Calculated properties

Si–Ge bond cleavage in SiH2(GeH3)-GeH3 (a cluster model of SiGe) by F⁻ in aqueous solution, no further explicit waters, etchant at 1 mol/L, associative path
functional: ωB97M-V/SMD//B3LYP-D4
remark: this method missed its lab check; the change with temperature is unreliable; rough, as its top isn't a saddle; with so few waters the barrier may be far off; ωB97M-V's barriers for Ge and SiGe are far above those from measured etch rates
Gibbs energy barrier at 80 °C (largest rise from the reactants or any minimum reached first): 24.7 kJ/mol
log10 of the Eyring rate per bond in s⁻¹ (80 °C, 1 mol/L of etchant): 9.2

V_O defect in the interface region of a-SiO2 on a-InGaZnO4, interface model 2, 1.8 Å into the amorphous SiO2 from interface 1, total charge 0, reaction: among the atoms of Si-Si + NH3, a step that breaks Si-H and N-H and forms Si-H and N-H
functional: DFT (r2SCAN)
remark: one path at one site in one model; only one step of a longer route, starting from an intermediate; not checked against measurements
energy of the initial state relative to the neutral site alone and NH3 in the gas: -2.25 eV
energy of the final state relative to the neutral site alone and NH3 in the gas: -2.25 eV

zinc-blende GaP [F-43m], Li on Ga's site, charge -1, spin 1/2, about C3v symmetry
functional: DD-PBE0 on HSE06 geometries
net spin on all the Ga atoms: 0.08 electrons
net spin on all the Li atoms: 0.05 electrons
net spin on all the P atoms: 0.88 electrons

α-cristobalite SiO2(101) surface with 4.9 single silanol groups per nm², band of the symmetric C-H stretch of CH2 bonded to two C (mixed with the C-H stretch of CH2 bonded to two C; one mode per cell) at the reacting site after the step O-H* + Ir(MeCp)(chd) → O-Ir(chd)* + MeCpH (chd = 1,3-cyclohexadiene), slab model with a cell area of 1.6 nm²
functional: r²SCAN+rVV10
remark: such values missed their lab check in r2SCAN+rVV10; the product may have lower forms
harmonic wavenumber: 3001 cm-1
anharmonic wavenumber (Morse estimate): 2871 cm-1
harmonic wavenumber with D in place of H: 2187 cm-1

H_O (one H on an O site) in amorphous In-Si-Zn oxide with In:Si:Zn = 3:1:2, mean across sites
functional: DD-PBE0
remark: a learned potential made the glass; not checked against measurements; some of its traps are shallow in r2SCAN, and may ionise in a larger cell; at some sites another trap is over 1 eV lower
transition level below conduction band (+1/-1): -0.19 eV
transition level below conduction band (+1/-1, after any downhill hop at each charge): -0.36 eV

Y3Al5O12 garnet, substitutional chromium on the aluminum site (CrAl), at the 16a Wyckoff position with 6 O nearest neighbours, average distance 1.92 Å
functional: hybrid DFT (HSE06)
remark: less sure for a partly filled d or f shell; the host's gap may be too narrow; this method missed its lab check
transition level above valence band (+1/0): 1.61 eV
transition level below conduction band (+1/0): 4.68 eV

monoclinic HfO2 [P21/c, no. 14], tin-tungsten pair (SnHf–WHf), charge -1, spin 1/2, about C1 symmetry, nucleus: O with 2 Hf at 2.01 to 2.09 Å and 1 Sn at 2.09 Å, 3.85 Å from the atom with the most spin
functional: r²SCAN on HSE06 geometries
remark: this charge is never the stable one; may be spin-contaminated; in a test radical the isotropic part was over 25% off the all-electron value
isotropic ¹⁷O hyperfine coupling a: 63.2 MHz
axial ¹⁷O hyperfine coupling b (A∥ = a + 2b): 8.02 MHz

bare Al(111) surface, surface Al atom (bonded to 9 Al, and to N of the adsorbate; level with the adsorbate-free surface's top heavy atom; one of 3 alike) beside the adsorbed product of the step NH2* → NH* + H* (earlier: NH2 is adsorbed alone), at a coverage of 0.91/nm²
functional: r²SCAN ΔSCF on r²SCAN+rVV10 geometries
remark: its lab check passed, but had no case like this; the product may have lower forms
core-level Al 2p3/2 binding energy (from the Fermi level, calibrated to one measured line): 72.91 eV
core-level Al 2p3/2 binding-energy shift (relative to the substrate's own line): 0.26 eV
initial-state part of the Al 2p3/2 shift (relative to the substrate's own line): 0.18 eV
final-state (screening) part of the Al 2p3/2 shift (relative to the substrate's own line): 0.08 eV

wurtzite GaN [P63mc, no. 186], arsenic-manganese pair (AsN–MnGa), charge -1, spin 5/2, about C3v symmetry, nucleus: Ga with 4 N at 1.95 to 1.96 Å, 4.64 Å from the atom with the most spin
functional: hybrid DFT (HSE06)
remark: the isotropic part lacks core polarization
isotropic ⁶⁹Ga hyperfine coupling a: 17.3 MHz
axial ⁶⁹Ga hyperfine coupling b (A∥ = a + 2b): 0.95 MHz

In-Ga-Zn oxide (amorphous, 1:1:2 metal atomic ratio), O atom (bonded to 3 In and 1 Zn; 3.12 Å from the defect) at an O vacancy holding two H (charge +2; as one H on metal and a hydroxyl; the missing O was bonded to 1 Ga and 2 Zn; nearest metals Ga at 1.9 Å, Zn at 2.0 Å, Zn at 2.5 Å, Ga at 3.3 Å and Zn at 3.4 Å)
functional: DFT (r2SCAN)
remark: not checked against measurements; a learned potential made the glass; without the cell's charged background, about 0.2 eV higher per unit of positive charge; with the core hole its sign may differ
initial-state O 1s binding-energy shift (relative to its element's mean in the defect-free film): 0.40 eV
initial-state O 1s binding-energy shift (relative to the same atom without the defect): 0.31 eV

the reaction Rh(hfac)(CO)2* → Rh(CF3C(O)CC(CF3)O)(CO)2* + H* on Rh(111) precovered with 11.4 Al per nm², 1.57 nm² cell, hfac: hexafluoroacetylacetonate
functional: harmonic transition-state theory on rev-vdW-DF2
remark: this method missed its lab check on clean surfaces' barriers; the surface itself rearranges; it may split as it lands; the layer has a lower arrangement that the search missed; the layer rearranges into a higher form than its reference, and a lower one may exist; the search may have missed a lower arrangement of the layer; may be too fast, as any rise to the separated fragments isn't counted
log10 of the forward rate constant in s⁻¹ (200 °C): -8.6
log10 of the forward rate constant in s⁻¹ (300 °C): -4.8
log10 of the forward rate constant in s⁻¹ (400 °C): -2.2

baddeleyite (ZrO2), strontium-tantalum pair (SrZr–TaZr), charge -2, spin 1/2, about C1 symmetry, nucleus: Zr with 7 O at 1.99 to 2.32 Å, 3.92 Å from the atom with the most spin
functional: hybrid DFT (HSE06)
remark: hardly checked against measurements for such a metal; the isotropic part is numerically unsure by about 3 MHz; the isotropic part lacks core polarization
principal ⁹¹Zr hyperfine value (smallest in size): 4.83 MHz
principal ⁹¹Zr hyperfine value (middle in size): 6.41 MHz
principal ⁹¹Zr hyperfine value (largest in size): 9.09 MHz

lone W adatom on 1.5% biaxially compressed Cu(110)
functional: RPBE
remark: not checked against measurements; the adatom is metastable, as it's lower once it enters or rearranges the surface; the adatom is partly embedded, or the surface buckles under it
hopping diffusion barrier in the easiest direction: 0.270 eV
hopping diffusion barrier in the second easiest direction: 1.864 eV
barrier for exchange with a surface atom: 0.020 eV

InH2Cl + SiH4 → InH3 + SiH3Cl (gas-phase ligand exchange)
functional: transition-state theory with Eckart tunneling on CCSD(T)//ωB97X-D3(BJ)
remark: not checked against measurements; its basis overbinds saddles with such heavy atoms, so the barrier is probably too low
log10 of the rate constant in cm³ molecule⁻¹ s⁻¹ (100 °C, high-pressure limit): -24.2
log10 of the rate constant in cm³ molecule⁻¹ s⁻¹ (200 °C, high-pressure limit): -21.7
log10 of the rate constant in cm³ molecule⁻¹ s⁻¹ (300 °C, high-pressure limit): -20.1
log10 of the rate constant in cm³ molecule⁻¹ s⁻¹ (400 °C, high-pressure limit): -18.9

Ba-doped rock-salt CaO (1 Ba replacing Ca in 16 formula units), stress-free, space group Im-3m
functional: DD-PBE0 on r²SCAN+rVV10 geometries
remark: not checked against measurements
theoretical band gap: 5.8 eV

CoSi2(597) surface, CaF₂ structure, non-reconstructed, cut off-axis from (111), complete Si–Co–Si sandwich atop each terrace, step-edge termination of minimum PBEsol energy midway between the Si-rich and Co-rich limits, fewest neighbors on Si (5), 1 more Si per edge repeat than bulk and terraces account for
functional: LDA on rescaled PBEsol geometries
remark: not checked against measurements
work function: 5.2 eV

wet-etch step in which aqueous F⁻ with NH4⁺ cleaves the Si-Si bond of SiH2F-SiH3 (cluster model of Si), explicit solvation by 3 extra waters, 1 molar etchant in preassociated form, associative channel
functional: ωB97M-V/C-PCM//B3LYP-D4
remark: this method missed its lab check; no saddle was found, so a constrained structure stands in for it
Gibbs energy of the first transition state relative to the separated reactants (Si-F forms, 25 °C): 36.2 kJ/mol

adsorbed CH3C(CH2)CH2 on Al-terminated Ni2Al3(10-11)
functional: rev-vdW-DF2
net Bader charge on the adsorbate: -1.92 e
work function change on adsorption (one adsorbate per 1.21 nm²): 0.28 eV
highest harmonic wavenumber of the adsorbate: 2964 cm-1

Ru [Fm-3m, no. 225], fully relaxed (110)[1-10] shear deformation
functional: DFT (r2SCAN)
remark: past the first instability in r2SCAN
distance between the Ru-Ru neighbours that the load stretches most (at 14% shear strain): 2.782 Å
distance between the Ru-Ru neighbours that the load stretches most (at 17.5% shear strain): 2.813 Å
distance between the Ru-Ru neighbours that the load stretches most (at 21% shear strain): 2.845 Å
distance between the Ru-Ru neighbours that the load stretches most (at 24.5% shear strain): 2.880 Å
distance between the Ru-Ru neighbours that the load stretches most (at 26.4% shear strain): 2.900 Å
distance between the Ru-Ru neighbours that the load stretches most (at 28% shear strain): 2.918 Å

rhombohedral perovskite LaAlO3, hafnium-hydrogen pair (Hf_Al–H_i), charge 0, C1 symmetry, atom: the defect's H, with 1 Hf, 3 O and 2 La as neighbours
functional: DFT (r2SCAN)
on-site force constant (stiffest axis, with all other atoms held): 9.76 eV/Å²
on-site force constant (middle axis, with all other atoms held): 7.67 eV/Å²
on-site force constant (softest axis, with all other atoms held): 5.27 eV/Å²
harmonic zero-point energy with H less that with D: 76 meV

amorphous Ga-Zn oxide (Ga:Zn = 1:5), Zn atom (bonded to 3 O; to 4 O without the defect; 3.59 Å from the defect) at interstitial H (charge -1; as H on metal; nearest metals Zn at 1.6 Å, Zn at 1.7 Å, Zn at 3.1 Å, Zn at 3.5 Å and Ga at 3.5 Å)
functional: LAK on r²SCAN geometries
remark: such values missed their lab check; a learned potential made the glass; usually not the lowest form at this charge; includes a lasting rearrangement of the glass
quadrupole coupling C_Q of ⁶⁷Zn: 53.7 MHz

In-Ga-Zn oxide (amorphous, 3:2:1 metal atomic ratio), In atom (bonded to 5 O; 3.74 Å from the defect) at interstitial H (charge -1; as H on metal; nearest metals Zn at 1.6 Å, In at 1.9 Å, In at 2.8 Å, Ga at 3.1 Å and In at 3.4 Å)
functional: HSE06 on r²SCAN geometries
remark: such values missed their lab check, which had only other elements; a learned potential made the glass; usually not the lowest form at this charge; includes a lasting rearrangement of the glass; the sign means little, as η is near 1
quadrupole coupling C_Q of ¹¹⁵In: -148 MHz

absorbed moisture (a single H2O, molecular or as two -OH groups) in amorphous indium-gallium-zinc oxide with a metal atom ratio of 1:4:1, sites beside voids, averaged
functional: HISS
remark: a learned potential made the glass; not checked against measurements, and a related check on crystals missed
energy as two hydroxyls less that as the whole molecule: -0.33 eV

amorphous In-Ga-O with In:Ga = 2:1, O atom (neighbours Ga at 1.93 Å (which has 5 O), In at 2.12 Å (6 O), In at 2.23 Å (6 O), In at 2.26 Å (6 O)), defect-free quenched configuration #3, spectral broadening 1 eV, measured ZnO peak used as the energy calibration standard
functional: r²SCAN with half a core hole
remark: not checked against measurements; a learned potential made the glass
peak cross-section of the O K-edge absorption (1st of 3 peaks): 0.83 Mb
peak cross-section of the O K-edge absorption (2nd of 3 peaks): 1.01 Mb
peak cross-section of the O K-edge absorption (3rd of 3 peaks): 1.29 Mb